Compound & Case & Theory & Remark & Result \\
\hline
gas-phase ion-pair formation e⁻ + ZrF4(SMe2) → ZrF3(SMe2)⁺ + F⁻ + e⁻ & - & ωB97M-V//ωB97X-D3(BJ) & not checked against measurements & 0 K thermochemical limit for the reaction 9.24 eV \\
bixbyite diindium trioxide & point defect Hg_In, in its lowest form at each charge & DFT-HSE06 & not checked against measurements & relaxation volume ΔV_rel of the -1 charge state, Fermi energy at the valence band edge 7.0 Å³; relaxation volume of the defect with charge -1, electron chemical potential at the CBM 1.0 Å³; lowest (most negative or least positive) strain derivative of the formation energy among defect orientations, (001) biaxial tension, charge state -1, Fermi level at the valence band maximum -82 meV/%; maximum dE_f/dε over defect orientations for biaxial tensile strain in the (001) plane, q = -1, E_F at the VBM -67 meV/%; minimum ∂E_form/∂ε over orientations, uniaxial tension along [110] with lateral relaxation, charge state -1, Fermi level at E_v -33 meV/%; max. dE_f/dε over orientations (uniaxial stress ∥ [110], tensile ε > 0, q = -1, E_F = E_VBM) -12 meV/% \\